K2HgSiTe4 (P4_2/mcm, no. 132), P-42m order with 0% unlike pairs | HSE06 | theoretical energy band gap: 0.6 eV
Sc2Ge2Te7 (C2/m) | HSEsol | theoretical energy band gap: 0.0 eV
K3NiO2 (P4_2/mnm, no. 136), -3% biaxial strain in the (110) plane | r2SCAN | theoretical energy band gap: 0.0 eV
RuPt2NiAl4 (Cmmm), -1% biaxial strain in the (010) plane | PBEsol | theoretical energy band gap: 0.0 eV
Zr2AgNi3In2 (P-4m2), +3% uniaxial strain along [001] | HSE06 | theoretical energy band gap: 0.0 eV
MgHg2ZnTe4 (R3m) | r2SCAN | theoretical energy band gap: 0.5 eV
CoGaAl (P4_2/mmc, no. 131) | LDA (VWN) | theoretical energy band gap: 0.0 eV
Gd2Sc2O (P4/mmm, no. 123), at 8 GPa | PBEsol+SOC | theoretical energy band gap: 0.0 eV
MgPd5Cd2 (I4/mmm, no. 139), on the lattice of MgPd5Zn2 | HSE06 | theoretical energy band gap: 0.0 eV
In4Al3NAs6 (R3m, no. 160) | GAM | theoretical energy band gap: 0.0 eV
NbMoSe4 (P-3m1, no. 164), +1.5% uniaxial strain along [11-20] | HSE06+D3(BJ) | theoretical energy band gap: 0.0 eV
Rb2CuPo2 (Ibam, no. 72), +1.5% biaxial strain in the (001) plane | HSE06 | theoretical energy band gap: 0.0 eV
CsCl-type AlY | PBEsol | theoretical energy band gap: 0.0 eV
BaLa2Ir (R-3m), +1% biaxial strain in the (0001) plane | TM | theoretical energy band gap: 0.0 eV
Mg5TeSe4 (Immm), -1% biaxial strain in the (100) plane | GW (G₀W₀@r²SCAN) | theoretical energy band gap: 2.2 eV
FeBi2F8 (C2/m, no. 12), +1.5% biaxial strain in the (001) plane, other dimensions held | r²SCAN0 | theoretical energy band gap: 4.3 eV
Mg3Cd2ZnSe6 (P-4m2) | HSE06 | theoretical energy band gap: 2.6 eV
Ba2GaO3Br (P4/nmm, no. 129), at 9 GPa | HSE06 | theoretical energy band gap: 3.9 eV
WZr2S2Se4 (P3m1) | r2SCAN | theoretical energy band gap: 0.0 eV
Hf4NiGa (P4/mcc, no. 124) | HISS+SOC | theoretical energy band gap: 0.0 eV
MgCdHg2Se4 (P3m1, no. 156), -3% biaxial strain in the (0001) plane, other dimensions held | MS2 (remark: doubtful: the gap is so narrow that the bands may be crossed or inverted) | theoretical energy band gap: 0.0 eV
HgSn3TeSe3 (Amm2), on the lattice of PbSn3TeSe3 | r2SCAN | theoretical energy band gap: 0.0 eV
Cd2Zn3SSe4 (R3m) | HLE17 | theoretical energy band gap: 1.7 eV
Ca3LaTe4 (Cmmm, no. 65), on the lattice of Ca3LaSe4 | r2SCAN | theoretical energy band gap: 0.0 eV
LaPt4AuGa2 (R-3m, no. 166) | PBEsol | theoretical energy band gap: 0.0 eV
Ti4SnS10 (C2/m, no. 12), +3.6% biaxial strain in the (001) plane | B3LYP | theoretical energy band gap: 1.4 eV
Ga4AlAs3Sb2 (Imm2, no. 44), +1.5% biaxial strain in the (100) plane, other dimensions held | PBEsol | theoretical energy band gap: 0.0 eV
BaSr3Pt4Te4 (C2/m) | PBEsol | theoretical energy band gap: 0.0 eV
HfTi2PdNi3P4 (Pm, no. 6), on the lattice of HfTi2PdNi3As4 | HSE06 | theoretical energy band gap: 0.0 eV
C5H8F4N2O (C2/c, no. 15), +0.75% biaxial strain in the (001) plane | LDA | theoretical energy band gap: 3.9 eV
Pb2Sn4Zn2SeS7 (P1) | PBEsol | theoretical energy band gap: 0.6 eV
Ti4VGe3 (I4/mcm, no. 140) | PBEsol | theoretical energy band gap: 0.0 eV